{"compound": "gaseous Mo(EtCp)H2⁻", "system": "quintet, anion of: (ethylcyclopentadienyl)dihydridomolybdenum", "method": "ωB97M-V//ωB97X-D3(BJ)", "remark": "a ground state's spin is unsure", "electronic energy of the triplet state with respect to the quintet state [eV]": 0.11}
{"compound": "fluorinated wz-ZnO(10-10), 11.9 F nm⁻²", "system": "ligand transfer F* + SiCl4 → Cl* + SiFCl3, which hands Cl to a top Zn atom (originally bonded to 4 F and 1 O), 1.34 nm² cell", "method": "r2SCAN+rVV10", "remark": "the surface is metastable, as it has a lower form", "zero-point correction to the activation barrier from the adsorbed state [eV]": 0.00, "zero-point contribution to the energy of the transition state above the separated reactants [eV]": 0.01, "zero-point vibrational energy correction to the adsorption energy before reaction [eV]": 0.01, "ΔE_ZPE for the reaction, from isolated reactants to isolated products [eV]": 0.01}
{"compound": "HfSi", "space_group": "Pnma, No. 62", "system": "vacancy-mediated Si self-diffusion jump, 2.45 Å jump with fractional vector -0.09, 0.5, 0.28", "method": "RPBE", "remark": "not checked against measurements", "energy barrier Eb [eV]": 0.84}
{"compound": "*AlH(CH3) → *Al(CH3) + *H on the Al/Sc-terminated Al3Sc(111) facet", "method": "rev-vdW-DF2", "remark": "this method puts whole depositions too far uphill", "energy of reaction with all species adsorbed separately [eV]": -0.04}
{"compound": "clean (-111)-oriented monoclinic HfO2 surface", "system": "surface Hf atom (bonded to 6 O, and to Cl of the adsorbate; 1.3 Å below the adsorbate-free surface's top heavy atom; one of 2 alike) beside reacted Cl2 (split into Cl (on O) and Cl (on Hf)), coverage 0.76 per nm²", "method": "r2SCAN ΔSCF on r2SCAN+rVV10 geometries", "remark": "its lab check passed, but had no case like this; other products may be lower; less sure for a transition metal in a compound", "Hf 4f7/2 CLS relative to the substrate component [eV]": 0.15, "ΔBE_initial(Hf 4f7/2) vs. substrate peak [eV]": 0.11, "Hf 4f7/2 final-state shift vs. the substrate line [eV]": 0.04}
{"compound": "C2H6* → C2H5* + H* on Rh(211)", "method": "RPBE//rev-vdW-DF2", "TS energy vs. gas-phase reactant [eV]": 0.87}
{"compound": "Ir/o-Hf0.5Zr0.5O2/Ir stack in short circuit ((001)-oriented Pca2_1 film, (111)-oriented metal)", "system": "8 cation planes thick, ordered alloy, fcc Ir strained to fit the film, abrupt single-domain model, polarization counted from cubic fluorite", "method": "RPBE on r2SCAN+rVV10 geometries", "remark": "the same calculation in r2SCAN+rVV10 missed its lab check; the electrode is strained by up to 6.7%; includes any change in the interface's bonding", "ferroelectric modulation of the electron barrier height (polarisation away from minus towards the electrode) [eV]": -0.11}
{"compound": "the gas-phase reaction CH2F2 → CHF + HF", "method": "r2SCAN-D4//PBE0-D3(BJ)", "remark": "not checked against measurements", "ΔrH(298 K) [kJ/mol]": 341.5}
{"compound": "Re", "space_group": "P6_3/mmc, No. 194", "system": "Ag impurity", "method": "optB86b-vdW on r2SCAN geometries", "remark": "the same calculation in r2SCAN missed its lab check on differences between solutes", "activation energy for vacancy-mediated diffusion at equilibrium, referenced to the most stable site [eV]": 4.89}
{"compound": "amorphous InGaZnO4 (cooled at 3 K/ps)", "system": "O atom (bonded to 2 In, 1 Ga and 1 Zn; 3.19 Å from the defect) at interstitial H (charge +1; as a hydroxyl; nearest metals Zn at 2.3 Å, Ga at 2.4 Å, Zn at 2.4 Å, In at 2.6 Å and Zn at 2.7 Å)", "method": "r²SCAN", "remark": "not checked against measurements; a learned potential made the glass; without the cell's charged background, about 0.2 eV higher per unit of positive charge; with the core hole its sign may differ", "ΔEB(O 1s, initial state) with respect to the pristine-film O average [eV]": -0.13, "defect-induced initial-state shift in the O 1s binding energy of the same atom [eV]": 0.39}
{"compound": "Mg", "space_group": "P6_3/mmc, No. 194", "system": "glide on (10-11) with slip vector 1/3[-12-10]", "method": "PBEsol on r2SCAN geometries", "remark": "not checked against measurements", "unstable stacking energy, atoms relaxed laterally as well as along the fault normal [mJ/m²]": 301}
{"compound": "Ag", "space_group": "Fm-3m, No. 225", "system": "unsupported (110) film with a thickness of 3.05 nm, made, 21 atomic layers, 300 K, current along [1-10], by projection on atomic spheres", "method": "r²SCAN", "ballistic conductance projected onto layer 7 from the top, normalized to the total [%]": 4.8, "ballistic conductance projected onto layer 8 from the top, normalized to the total [%]": 4.8, "ballistic conductance projected onto layer 9 from the top, normalized to the total [%]": 4.8, "ballistic conductance projected onto layer 10 from the top, normalized to the total [%]": 4.8, "ballistic conductance projected onto layer 11 from the top, normalized to the total [%]": 4.8}
{"compound": "Si(111) with one H bonded to every outermost Si atom", "system": "etch step (*Si)2SiBr2 + Br(g) → (*Si)SiBr3 + *Si• (Br• breaking the Si-Si back bond; once the site has reacted with 1 HBr), 1.15 nm² cell", "method": "HSE06-D3(BJ)//r2SCAN+rVV10 with a CCSD(T) cluster correction", "remark": "not checked against measurements; without the halogen atom's spin-orbit coupling", "adsorption energy before reaction (negative if bound) [eV]": -0.26}
{"compound": "uncharged 180° domain wall in a CuInP2S6-type monolayer of CuInP2S6", "system": "at -2% biaxial strain, started between two rows of mobile ions, two walls per 4 cells", "method": "r2SCAN+rVV10", "remark": "not checked against measurements; the wall may be at a saddle, and functionals differ widely", "domain-wall energy per unit length (negative when stripes are favoured) [meV/Å]": -9.14, "wall width (from the steepest gradient between rows) [Å]": 5.1, "max. polar off-centering between DWs divided by the monodomain value": 1.01}
{"compound": "pre-reaction complex of the gas-phase reaction Si(OCH3)3(CH2CH2CH3) + Si(OH)(NH2)3 → Si(NH2)3(OSi(OCH3)2(CH2CH2CH3)) + CH3OH", "system": "singlet; second reactant: a molecular model of a silanol on nitride; surface modeled: silicon nitride", "method": "ωB97X-D3(BJ)", "r(H–O) for the bond made in the reaction [angstrom]": 1.94, "MBO of the H–O bond that forms in the reaction": 0.04}
{"compound": "Ru", "space_group": "P6_3/mmc, No. 194", "system": "N interstitial (N_i), under 1 bar each of NH3 and H2, if no compound forms", "method": "PBEsol on rescaled r2SCAN geometries", "remark": "the same calculation in r2SCAN missed its lab check on heats of solution", "log10 of the nitrogen solubility (atoms per host atom) at 100 °C": -32.4, "log10 of the nitrogen solubility (atoms per host atom) at 400 °C": -17.4, "log10 of the nitrogen solubility (atoms per host atom) at 800 °C": -10.2}